Formula	Symmetry	System	Functional	Remark	Result
CuAuIn2S4	Fmm2	-	r2SCAN meta-GGA	signs depend on the cell's orientation	piezoelectric stress coefficient e15 -0.30 C/m2; piezoelectric stress coefficient e24 0.05 C/m2; piezoelectric stress coefficient e31 -0.45 C/m2; piezoelectric stress coefficient e32 -0.29 C/m2; piezoelectric stress coefficient e33 -0.54 C/m2
AgPS	Pnma	-	r²SCAN with spin–orbit coupling	The undoped crystal's own electrons and holes change the coefficient by 10 μV/K or more up to 10¹⁹ per cm³ at 600 K and up to 10²⁰ at 900 K, and the second set's often at heavier doping and lower temperature too. Those values, of which some even have their sign reversed, hang on the gap, and on giving electrons and holes the same relaxation time. r2SCAN usually makes a gap too narrow. HSE06 gives these bands a gap of 0.89 eV	intrinsic a-axis conductivity per unit relaxation time (σa/τ) at T = 300 K 0.00082 ×10¹⁸ per Ω m s; intrinsic a-axis conductivity per unit relaxation time (σa/τ) at T = 600 K 0.063 ×10¹⁸ per Ω m s; intrinsic a-axis conductivity per unit relaxation time (σa/τ) at T = 900 K 0.31 ×10¹⁸ per Ω m s; undoped electrical conductivity over relaxation time along the b axis at 300 K 0.011 ×10¹⁸ per Ω m s; undoped electrical conductivity over relaxation time along the b axis at 600 K 0.88 ×10¹⁸ per Ω m s; undoped electrical conductivity over relaxation time along the b axis at 900 K 4.6 ×10¹⁸ per Ω m s
LaNiSn2	Cmcm	-	r2SCAN meta-GGA	-	rms atomic displacement of lanthanum per Cartesian direction at 0 K 0.037 angstrom; rms atomic displacement of nickel per Cartesian direction at 0 K 0.045 angstrom; rms atomic displacement of tin per Cartesian direction at 0 K 0.038 angstrom
BiAlO3	Pcca	temperature: 600 K	r2SCAN meta-GGA	-	size of cubic forces relative to harmonic forces in per cent for classical thermal motion 20; four-phonon scattering as a percentage of all scattering of heat-carrying phonons 20; percent of lattice heat conduction due to interband phonon tunneling 28
LaCrS3	Pnma	temperature: 600 K	r2SCAN meta-GGA	-	κph ∥ a 1.7 W m⁻¹ K⁻¹; κL,b 3.8 W m⁻¹ K⁻¹; κL along c 1.9 W m⁻¹ K⁻¹
TiF4	P-1	-	r²SCAN and r²SCAN+rVV10	-	high-frequency dielectric constant 2.41; lattice contribution to the static dielectric constant 3.49; refractive index 1.55; n_max − n_min 0.121; reflectance R (hν < Eg) 0.047; electronic polarisability 4.91 Å³ per formula unit
Ruddlesden–Popper Li2La2Ti3O10	-	electrons as charge carriers	HSE06 with spin–orbit coupling	-	maximum PF/τ at 600 K with a Seebeck coefficient of at least 100 μV/K in magnitude 8.6 ×10¹⁰ W/(m K² s); maximum PF/τ at 900 K with a Seebeck coefficient of at least 100 μV/K in magnitude 13 ×10¹⁰ W/(m K² s)
Li16Ta2ON8	R-3	-	r2SCAN meta-GGA	-	electron Fröhlich coupling constant 1.60; electron polaron binding energy 124 meV; polaron effective mass m*p (electron) 1.1 m0; average ħω_LO 76 meV
ScAuGe	P63mc	-	HSE06 with spin–orbit coupling	-	undoped a-axis Seebeck coefficient at 300 K -4 μV K⁻¹; undoped a-axis Seebeck coefficient at 600 K 9 μV K⁻¹; undoped a-axis Seebeck coefficient at 900 K 20 μV K⁻¹; Seebeck coefficient along c at zero doping and T = 300 K -47 μV K⁻¹; Seebeck coefficient along c at zero doping and T = 600 K -50 μV K⁻¹; Seebeck coefficient along c at zero doping and T = 900 K -39 μV K⁻¹
magnesium selenate (MgSeO4)	Cmcm	hole carriers	HSE06 with spin–orbit coupling	-	Seebeck coefficient α for a doping density of 1e+18/cm³ at 900 K 824 μV K⁻¹; Seebeck coefficient α for a doping density of 1e+19/cm³ at 900 K 626 μV K⁻¹; Seebeck coefficient α for a doping density of 1e+20/cm³ at 900 K 428 μV K⁻¹; Seebeck coefficient α for a doping density of 1e+21/cm³ at 900 K 234 μV K⁻¹
NaNbS2	P6_3/mmc	-	r2SCAN meta-GGA	-	energy above the hull (EAH) 0.0 meV/atom; cohesive energy per atom 4.79 eV per atom; ρ_calc 4.18 g/cm^3
double perovskite Sr2DyNbO6	-	-	r2SCAN meta-GGA	-	high-frequency dielectric constant 4.25; lattice contribution to the static dielectric constant 27.4; refractive index 2.06; n_max − n_min 0.010; reflectance R (hν < Eg) 0.120; electronic polarisability 17.5 Å³ per formula unit